Calculated properties

formula  space group  system  theory  atomic volume [Å^3/atom]
Fe2GaN3  Imm2  under biaxial strain of +1.2% in the (100) plane  PBE  10.5